With r2SCAN with semicore states, we obtain for an O atom (bonded to 1 In, 1 Ga and 1 Zn at 1.83 to 2.21 Å) in low-density non-crystalline InGaZnO₄ (mass density 5.24 g/cm³) (pristine structure from quench run 8) (remark: such values missed their lab check; a learned potential made the glass) an oxygen-17 quadrupolar coupling C_Q of 4.97 MHz.
With HSE06 on r2SCAN geometries, we obtain for an O atom (bonded to 4 Zn; 2.84 Å from the defect) at an O vacancy holding two H (charge +2; as one H on metal and a hydroxyl; the missing O was bonded to 1 In and 3 Zn; nearest metals Zn at 1.9 Å, Zn at 2.2 Å, In at 2.3 Å, Zn at 2.8 Å and Zn at 3.1 Å) in amorphous In-Zn-O with In:Zn = 1:5 (remark: such values missed their lab check; a learned potential made the glass) an oxygen-17 quadrupolar coupling C_Q of 1.93 MHz.
With HSE06 on r2SCAN geometries, we obtain for an O atom (bonded to 1 In, 2 Ga and 1 Zn; 3.41 Å from the defect) at an O vacancy (charge 0; the missing O was bonded to 2 In and 1 Ga; nearest metals In at 2.0 Å, In at 2.4 Å, Ga at 2.6 Å, Zn at 3.1 Å and In at 3.8 Å) in a-InGaZnO (In:Ga:Zn = 1:1:2) (remark: such values missed their lab check; a learned potential made the glass) an oxygen-17 quadrupolar coupling C_Q of 2.60 MHz.
With r²SCAN, we obtain for an O atom (bonded to 3 In; 3.46 Å from the defect) at an O vacancy (charge +2; the missing O was bonded to 3 In and 1 Zn; nearest metals In at 2.4 Å, In at 2.4 Å, In at 2.5 Å, Zn at 2.5 Å and Zn at 3.2 Å) in a-InGaZnO (In:Ga:Zn = 4:1:1) (remark: such values missed their lab check; a learned potential made the glass) an oxygen-17 quadrupolar coupling C_Q of 6.51 MHz and an electric field gradient asymmetry parameter of 0.67.